NaMnF4 (P21/c) | r2SCAN+U | B/G: 2.13 | longitudinal speed of sound: 5.17 km/s | S-wave velocity VS: 2.78 km/s | average sound velocity: 3.10 km/s | Debye temperature: 394 K | amorphous limit of the lattice thermal conductivity: 1.1 W/mK
GdOs2Si2 (I4/mmm) | r²SCAN (remark: metallic, and in good metals electrons carry most of the heat) | B/G: 1.88 | longitudinal speed of sound: 5.00 km/s | S-wave velocity VS: 2.79 km/s | average sound velocity: 3.10 km/s | Debye temperature: 360 K | amorphous limit of the lattice thermal conductivity: 0.89 W/mK
La2AgZn4Ge3 (P-4m2) | r²SCAN (remark: metallic, and in good metals electrons carry most of the heat) | B/G: 1.99 | longitudinal speed of sound: 4.37 km/s | S-wave velocity VS: 2.40 km/s | average sound velocity: 2.67 km/s | Debye temperature: 294 K | amorphous limit of the lattice thermal conductivity: 0.70 W/mK
lead monoxide (Pmn21) | r2SCAN+rVV10 | B/G: 2.24 | longitudinal speed of sound: 2.10 km/s | S-wave velocity VS: 1.11 km/s | average sound velocity: 1.24 km/s | Debye temperature: 139 K | amorphous limit of the lattice thermal conductivity: 0.34 W/mK
Gd5In3O (I4/mcm) | r²SCAN (remark: metallic, and in good metals electrons carry most of the heat) | B/G: 1.80 | longitudinal speed of sound: 3.62 km/s | S-wave velocity VS: 2.05 km/s | average sound velocity: 2.27 km/s | Debye temperature: 226 K | amorphous limit of the lattice thermal conductivity: 0.48 W/mK
Ca2(SO4)(OH)2 (C2/c) | r²SCAN | B/G: 2.17 | longitudinal speed of sound: 6.17 km/s | S-wave velocity VS: 3.30 km/s | average sound velocity: 3.68 km/s | Debye temperature: 472 K | amorphous limit of the lattice thermal conductivity: 1.3 W/mK
Ag3AuZn4 (I4/mmm) | r²SCAN (remark: metallic, and in good metals electrons carry most of the heat) | B/G: 4.86 | longitudinal speed of sound: 3.69 km/s | S-wave velocity VS: 1.48 km/s | average sound velocity: 1.68 km/s | Debye temperature: 200 K | amorphous limit of the lattice thermal conductivity: 0.59 W/mK
Na3H5Se4O16 (P-1) | r²SCAN | B/G: 1.60 | longitudinal speed of sound: 3.84 km/s | S-wave velocity VS: 2.24 km/s | average sound velocity: 2.49 km/s | Debye temperature: 319 K | amorphous limit of the lattice thermal conductivity: 0.86 W/mK
SnIrO4 (Cmmm) | r²SCAN | B/G: 2.63 | longitudinal speed of sound: 6.26 km/s | S-wave velocity VS: 3.14 km/s | average sound velocity: 3.52 km/s | Debye temperature: 465 K | amorphous limit of the lattice thermal conductivity: 1.4 W/mK
K2UTcO6 (Fm-3m) | r²SCAN | B/G: 1.94 | longitudinal speed of sound: 6.72 km/s | S-wave velocity VS: 3.72 km/s | average sound velocity: 4.14 km/s | Debye temperature: 515 K | amorphous limit of the lattice thermal conductivity: 1.4 W/mK
LaSc3S6 (P21/m) | r²SCAN | B/G: 2.01 | longitudinal speed of sound: 6.12 km/s | S-wave velocity VS: 3.35 km/s | average sound velocity: 3.73 km/s | Debye temperature: 402 K | amorphous limit of the lattice thermal conductivity: 0.93 W/mK
Sc2NiCu (P4/mmm) | r²SCAN (remark: metallic, and in good metals electrons carry most of the heat) | B/G: 2.38 | longitudinal speed of sound: 5.53 km/s | S-wave velocity VS: 2.87 km/s | average sound velocity: 3.21 km/s | Debye temperature: 377 K | amorphous limit of the lattice thermal conductivity: 0.98 W/mK
ushkovite (MgFe2(PO4)2(OH)2·8H2O) | r2SCAN+U | B/G: 1.77 | longitudinal speed of sound: 6.32 km/s | S-wave velocity VS: 3.59 km/s | average sound velocity: 3.99 km/s | Debye temperature: 581 K | amorphous limit of the lattice thermal conductivity: 1.8 W/mK
Ca3MgPd2 (Immm) | r²SCAN (remark: metallic, and in good metals electrons carry most of the heat) | B/G: 2.28 | longitudinal speed of sound: 4.18 km/s | S-wave velocity VS: 2.20 km/s | average sound velocity: 2.46 km/s | Debye temperature: 250 K | amorphous limit of the lattice thermal conductivity: 0.56 W/mK
AsSeI (P21/c) | r2SCAN+rVV10 | B/G: 1.65 | longitudinal speed of sound: 2.29 km/s | S-wave velocity VS: 1.33 km/s | average sound velocity: 1.47 km/s | Debye temperature: 141 K | amorphous limit of the lattice thermal conductivity: 0.28 W/mK
La2MgIr4Ge3 (P-4m2) | r²SCAN (remark: metallic, and in good metals electrons carry most of the heat) | B/G: 3.39 | longitudinal speed of sound: 4.25 km/s | S-wave velocity VS: 1.96 km/s | average sound velocity: 2.21 km/s | Debye temperature: 246 K | amorphous limit of the lattice thermal conductivity: 0.64 W/mK